r2SCAN+rVV10 predicts that ScTi4Te8 (R-3m) has a max. atomic-sphere spin moment ms of 0.95 μB.